First-principles data

HfRh4Zn3 in P4/mmm by r²SCAN -> zz component of the Rh electric-field-gradient tensor in its principal axis system -2.64 ×10²¹ V/m², Rh quadrupolar asymmetry parameter ηQ 0.45
Ti10CuSb5 in I422 by r²SCAN -> zz component of the Cu electric-field-gradient tensor in its principal axis system 2.95 ×10²¹ V/m², Cu quadrupolar asymmetry parameter ηQ 0.00, Cu NQCC (absolute value) 15.7 MHz, highest nuclear quadrupole resonance frequency of copper 7.86 MHz
Gd(SO4)Cl in P21/c by r²SCAN -> zz component of the Gd electric-field-gradient tensor in its principal axis system -10.8 ×10²¹ V/m², Gd quadrupolar asymmetry parameter ηQ 0.36, Gd NQCC (absolute value) 331 MHz, highest nuclear quadrupole resonance frequency of gadolinium 169 MHz, zz component of the S electric-field-gradient tensor in its principal axis system 1.85 ×10²¹ V/m², S quadrupolar asymmetry parameter ηQ 0.48
K8Au6O in R-3 by r²SCAN -> zz component of the O electric-field-gradient tensor in its principal axis system 0.23 ×10²¹ V/m², O quadrupolar asymmetry parameter ηQ 0.00, O NQCC (absolute value) 0.144 MHz, highest nuclear quadrupole resonance frequency of oxygen 0.043 MHz
ScIr2 in P63/mmc by r²SCAN -> zz component of the Sc electric-field-gradient tensor in its principal axis system -0.07 ×10²¹ V/m², Sc quadrupolar asymmetry parameter ηQ 0.00, Sc NQCC (absolute value) 0.372 MHz, highest nuclear quadrupole resonance frequency of scandium 0.080 MHz
cobalt nickel cyclotetraphosphate in C2/c by r2SCAN+U -> zz component of the Ni electric-field-gradient tensor in its principal axis system -2.39 ×10²¹ V/m², Ni quadrupolar asymmetry parameter ηQ 0.42, Ni NQCC (absolute value) 9.35 MHz, highest nuclear quadrupole resonance frequency of nickel 4.81 MHz, zz component of the Co electric-field-gradient tensor in its principal axis system 8.90 ×10²¹ V/m², Co quadrupolar asymmetry parameter ηQ 0.36
K3NaO(NO2)2 in Immm by r²SCAN -> zz component of the Na electric-field-gradient tensor in its principal axis system -5.36 ×10²¹ V/m², Na quadrupolar asymmetry parameter ηQ 0.07, Na NQCC (absolute value) 13.5 MHz, highest nuclear quadrupole resonance frequency of sodium 6.75 MHz, zz component of the N electric-field-gradient tensor in its principal axis system -11.7 ×10²¹ V/m², N quadrupolar asymmetry parameter ηQ 0.33
Ti4CoGa3 in Pmm2 by r²SCAN -> zz component of the Co electric-field-gradient tensor in its principal axis system 2.22 ×10²¹ V/m², Co quadrupolar asymmetry parameter ηQ 0.86, Co NQCC (absolute value) 22.6 MHz, highest nuclear quadrupole resonance frequency of cobalt 4.45 MHz
BaAgScSeS2 in Cmcm by r²SCAN -> zz component of the S electric-field-gradient tensor in its principal axis system 3.73 ×10²¹ V/m², S quadrupolar asymmetry parameter ηQ 0.67, S NQCC (absolute value) 6.26 MHz, highest nuclear quadrupole resonance frequency of sulfur 3.36 MHz
Pd5Zn in R32 by r²SCAN -> zz component of the Zn electric-field-gradient tensor in its principal axis system 0.31 ×10²¹ V/m², Zn quadrupolar asymmetry parameter ηQ 0.00, Zn NQCC (absolute value) 0.918 MHz, highest nuclear quadrupole resonance frequency of zinc 0.275 MHz
C16H17NO2S in P21 by r2SCAN+rVV10 -> zz component of the N electric-field-gradient tensor in its principal axis system 7.50 ×10²¹ V/m², N quadrupolar asymmetry parameter ηQ 0.82, N NQCC (absolute value) 3.70 MHz, highest nuclear quadrupole resonance frequency of nitrogen 3.53 MHz, zz component of the S electric-field-gradient tensor in its principal axis system 3.57 ×10²¹ V/m², S quadrupolar asymmetry parameter ηQ 0.31
C7H5F2NO in P21 by r2SCAN+rVV10 -> zz component of the O electric-field-gradient tensor in its principal axis system -14.1 ×10²¹ V/m², O quadrupolar asymmetry parameter ηQ 0.27, O NQCC (absolute value) 8.74 MHz, highest nuclear quadrupole resonance frequency of oxygen 2.59 MHz, zz component of the N electric-field-gradient tensor in its principal axis system -7.33 ×10²¹ V/m², N quadrupolar asymmetry parameter ηQ 0.50